Calculated properties

Compound & Space group & System & Theory & Remark & Result \\
\hline
low-density amorphous structure of InGaZnO4 at 5.53 grams per cubic centimetre & - & O atom (bonded to 2 Ga and 1 Zn; 3.31 Å from the defect) at an O vacancy holding one H (charge -1; as H on metal; the missing O was bonded to 1 Ga and 2 Zn; nearest metals Zn at 1.2 Å, Zn at 1.8 Å, Ga at 1.9 Å, Zn at 3.3 Å and Ga at 3.8 Å) & HSE06 on r2SCAN geometries & such values missed their lab check; a learned potential made the glass; it may ionize in a larger cell; metals trap two of the electrons, and in HSE06 such forms are almost never as stable as charge +1 & C_Q(¹⁷O) 4.60 MHz \\
a-HfO2/a-InGaZnO4 stack & - & Hf atom (bonded to 6 O at 1.96 to 2.41 Å; 2.8 Å from the defect's centre; 4.6 Å into the amorphous HfO2 from the interface) at interstitial H (charge +1; 3.3 Å into the amorphous HfO2 from the interface) in a stack & PBEsol ΔSCF on HSE06 geometries & atoms' shifts narrowly missed their lab check; one small model of the interface; the frozen core made Hf's shifts 21% too large in test molecules & core-level shift (CLS) of Hf 4f from its mean binding energy inside the pristine (defect-free) amorphous HfO2 0.24 eV; Hf 4f binding energy shift due to initial-state effects, relative to the line averaged over the interior of the amorphous HfO2 before the defect is introduced 0.18 eV; final-state contribution to the Hf 4f core-level shift relative to the mean line inside defect-free amorphous HfO2 0.06 eV \\
MgO & Fm-3m & Os on Mg's site, charge +1, spin 1/2, about D4h symmetry, nucleus: Mg with 6 O at 2.07 to 2.13 Å, 3.02 Å from the atom with the most spin, mean of 4 alike & hybrid DFT (HSE06) & the isotropic part lacks core polarization & ²⁵Mg HFC principal component A_ii (smallest in magnitude) -1.17 MHz; ²⁵Mg principal hyperfine coupling constant of intermediate magnitude -1.19 MHz; ²⁵Mg principal hyperfine coupling constant of largest magnitude -1.72 MHz \\
dried amorphous SiO2 slab with a free OH coverage of 1.4 per nm² and strained Si exposed at the surface & - & band of the bend of OH bonded to Si (one mode per cell) at the reacting site before the step O-H* + HfCl4 → O-HfCl3* + HCl, 1.5 nm² cell & DFT (PBEsol) & not checked against measurements; one small patch, and a learned potential made the glass; rough, from few k-points & IR intensity per cell summed over both in-plane directions 280 km/mol \\
amorphous mixed oxide of indium, gallium and zinc in the atomic proportions 2:1:1 & - & O atom (bonded to 3 In and 1 Ga; 2.41 Å from the defect) at an O vacancy holding one H (charge -1; as H on metal; the missing O was bonded to 1 In, 1 Ga and 1 Zn; nearest metals Ga at 1.5 Å, In at 1.9 Å, Zn at 2.4 Å, Ga at 3.4 Å and Ga at 3.6 Å) & DFT (r2SCAN) & not checked against measurements; a learned potential made the glass; it may ionize in a larger cell; metals trap two of the electrons, and in HSE06 such forms are almost never as stable as charge +1; without the cell's charged background, about 0.2 eV higher per unit of positive charge; with the core hole its sign may differ & initial-state O 1s core-level shift (CLS) from the mean O binding energy in the defect-free film 0.29 eV; initial-state chemical shift of the O 1s XPS binding energy from the same atom's defect-free value -0.17 eV \\
amorphous Ru54Si36O10 (a-Ru54Si36O10) & - & melt-quenched & r2SCAN on PBEsol geometries & its elements have begun to separate, so it may depend on the cell's size; a learned potential made the glass & rough fraction of the site-projected N(E_F) on Ru sites 96 %; rough fraction of the site-projected N(E_F) on Si sites 3 %; rough fraction of the site-projected N(E_F) on O sites 1 % \\
excess nitrogen atom in a-Ru37Ta37N26 & - & in one cell, at the most stable site, with nearby atoms Ru 2.00, Ta 2.04, Ta 2.05, Ta 2.06 Å away & DFT (r2SCAN) & a learned potential made the glass & frequency of the lowest of three localized N vibrations with the host held fixed 483 cm⁻¹; partial-Hessian vibrational frequency (only the N atom displaced, middle of three modes) 571 cm⁻¹; vibrational frequency ν_max of N (highest of 3 modes, fixed host) 634 cm⁻¹ \\
Ta(110) with a terrace Cl density of 3.3 per nm² & - & etch step *TaCl2 + *Cl → TaCl3(g) (the Ta is an adatom, and takes Cl from the terrace), 1.23 nm² cell & RPBE//r2SCAN+rVV10 & not checked against measurements; other bonds change too & ΔE_rxn (to separated products) 3.44 eV; E_rxn to the adsorbed product state 0.33 eV; desorption energy of the gaseous reaction product 3.12 eV; product desorption energy, starting from its lowest-energy adsorption mode found 3.03 eV \\
wurtzite gallium nitride & - & strontium dopant on a gallium site (Sr_Ga), charge +1, spin 1, about Cs symmetry, nucleus: Ga with 4 N at 1.91 to 1.99 Å, 1.99 Å from the atom with the most spin, mean of 2 alike & hybrid DFT (HSE06) & - & nuclear quadrupole coupling constant (NQCC) of gallium-69 26.4 MHz; nuclear quadrupole coupling asymmetry η 0.64; Voronoi spin population of the atom -0.005 electrons; spin-up minus spin-down s occupation in the atom's PAW sphere -0.004 electrons; p-orbital spin population in the atom's PAW sphere -0.011 electrons; atomic d spin population ρ_d (PAW sphere) 0.008 electrons \\
bimolecular oxidative-addition reaction between Co(CO)3(g) and Cl2(g) producing CoCl2(CO)3(g) & - & - & PW6B95-D3(BJ)//ωB97X-D3(BJ) & the same calculation in ωB97M-V missed its lab check on transition metals' reaction enthalpies; the path may end in a higher isomer of the product & heat of reaction ΔH at 298 K -281.7 kJ mol⁻¹ \\
the gas-phase dissociative electron attachment e⁻ + YCl2(NEt2) → YCl2⁻ + NEt2 & - & - & CCSD(T)//ωB97X-D3(BJ) & not checked against measurements & E_th (thermochemical, 0 K) 2.28 eV \\
reaction 2 Al(CH3)3(g) + WO2Cl2(g) → W(s) + 2 AlCl(g) + 2 CO(g) + 3 H2(g) + 4 CH3(g) & - & - & ωB97M-V with measured sublimation enthalpies & this method missed its lab check & reaction enthalpy at 298 K 10.80 eV \\